First-principles data

V2CuAg2BaO8 (space group P-1), (001) slab, top layer half a plane of Cu, then O, O, Ag, O, V, O and Ba; DFT (r2SCAN); lowest empty surface level below the bottom of the conduction band 0.72 eV; mean in-plane tensile surface stress 0.2 N/m
double perovskite MgLa2GeO6, (10-14) slab, top layer O, then O and La2MgGeO2, from the bulk band edges; DFT (r2SCAN); EA 1.80 eV
Ni2SrP2 (space group I4/mmm), (103) slab, top layer Ni, then P; DFT (r2SCAN); mean in-plane tensile surface stress 0.7 N/m
BeZn2MgO4 (space group I-42m), (110) slab, top layer O, then 2 Zn, from the bulk band edges; hybrid DFT (HSE06); EA 3.10 eV
TaSmNaKO5 (space group P4/nmm), Mg_Na defect; r²SCAN with HSE06 band edges; unpaired electron count at charge +1 0.00; unpaired electron count at charge 0 1; unpaired electron count at charge -1 0.00
Al7YN8 (space group Cm), Pr_Y defect, defect formation energy minimized over growth conditions; r²SCAN with HSE06 band edges (remark: further charges may be stable); defect formation energy with E_F halfway between the VBM and CBM 1.02 eV
dicobalt diphosphate (space group P-1), (001) slab, top layer 2 O, then Co, from the bulk band edges; hybrid DFT (HSE06); EA 3.08 eV
NbAlSr4O8 (space group P21/c), Va_Sr defect, 4e site (0.36, 0.72, 0.79); hybrid DFT (HSE06); E(0/2-) - E_VBM 1.09 eV; E_CBM - E(0/2-) 3.51 eV
FeB-type CuY, (001) slab, top layer CuY, then CuY; DFT (r2SCAN); mean in-plane tensile surface stress 1.3 N/m
Pt2KS3 (space group R-3m), As_S defect; r²SCAN with HSE06 band edges; no-phonon line energy for hole trapping by the defect in charge state -1 1.08 eV; relaxation energy for hole capture in charge state -1 0.26 eV; avg. phonon energy (h⁺ capture at q = -1) 19 meV; lower-bound Huang-Rhys factor for capture of a hole by the defect with charge -1 13.6; classical hole capture barrier (q = -1) 0.64 eV; emission peak energy for radiative hole capture in charge state -1 0.82 eV
olivine-type Mg2GeS4, Ge_Mg defect, Wyck. 4a, frac. coords. 0 0 0; hybrid DFT (HSE06) (remark: further charges may be stable); E(2+/+) - E_VBM 0.98 eV; E_CBM - E(2+/+) 2.51 eV; E(+/0) - E_VBM 1.26 eV; E_CBM - E(+/0) 2.24 eV
bixbyite In2O3 (space group Ia-3), vacancy of O next to interstitial H; hybrid DFT (HSE06); binding energy E_b for Fermi level at the host's own trapped hole's level (positive = bound) -0.54 eV; binding energy E_b for E_F = E_v + E_g/2 (positive = bound) -0.54 eV
La5Ta2O12 (space group C2/m), (11-2) surface, ending in O over TaO4; DFT (r2SCAN); mean in-plane tensile surface stress 1.0 N/m
ZnSr2SbN (space group P21/m), (10-1) slab, top layer Sb, then Sr; r²SCAN+rVV10; occupied surface-state energy relative to the VBM 0.22 eV; lowest empty surface level below the bottom of the conduction band 0.21 eV; mean in-plane tensile surface stress -0.2 N/m
La3Ir0.625Nb0.375O7 (space group Cmcm), random substitutional alloy; DFT (r2SCAN); E_mix -0.6 meV atom⁻¹; regular solution parameter Ω -0.030 eV per shared site; D_calc 7.00 g/cm³; (V − V_Vegard)/V_Vegard 0.5 %
Cu3PSe3S (space group Cm), As on Se's site, site 2a at 0.16 0 0.76, in the growth that favours it most; r²SCAN with HSE06 band edges; formation energy at the VBM for charge state 0 1.25 eV; formation energy at the VBM for charge state -1 1.41 eV
o-hafnium(IV) oxide (space group Pca21), nearest-neighbor Sr_Hf–Zr_Hf pair; hybrid DFT (HSE06) (remark: the host may rearrange around Sr_Hf–Zr_Hf(+2); the host may rearrange around Sr_Hf–Zr_Hf(+1)); E(2+/+) - E_VBM 0.56 eV; E_CBM - E(2+/+) 5.52 eV
3C-carborundum (space group F-43m), Si_i defect; r²SCAN with HSE06 band edges (remark: further charges may be stable); E(4+/3+) - E_VBM 1.31 eV; E_CBM - E(4+/3+) 0.92 eV; E(3+/2+) - E_VBM 1.63 eV; E_CBM - E(3+/2+) 0.60 eV; E(2+/0) - E_VBM 2.11 eV; E_CBM - E(2+/0) 0.12 eV
aluminium trifluoride (space group Cmcm), Mg_Al defect, Wyck. 4a, frac. coords. 0 0 0; r²SCAN with HSE06 band edges (remark: further charges may be stable); unpaired electron count at charge 0 1; unpaired electron count at charge -1 0.00
CdHgMg2Se4 (space group I-42m), H_i defect, defect formation energy minimized over growth conditions; r²SCAN+rVV10 with HSE06 band edges; formation energy at the VBM for charge state +1 0.25 eV; formation energy at the VBM for charge state -1 3.69 eV
ZnSr2AsP (space group Cmc21), (010) slab, top layer Sr, then P; r²SCAN+rVV10; Δz of surface Sr (positive away from the slab center) -0.20 Å
Ge5Si11 (space group P1), Va_Si defect, Wyckoff 1a (1.0, 0.5, 0.5), at the chemical potential limit that most favors the defect; r²SCAN with HSE06 band edges (remark: further charges may be stable); defect formation energy with E_F halfway between the VBM and CBM 3.13 eV
Lu2BaO4 (space group Fd-3m), (100) slab, top layer half a plane of Ba, then 2 O, from the bulk band edges; hybrid DFT (HSE06); ionisation energy 5.03 eV
IrPt2S6 (space group C2/m); r²SCAN+rVV10; monolayer total magnetic moment 0.89 μB per formula unit; layer height h from lowest to highest nucleus 2.53 Å; strain ε of the layer when freed from the bulk -0.2 %; center-to-center distance between adjacent layers in the bulk 5.33 Å; shortest interatomic distance between layers 3.47 Å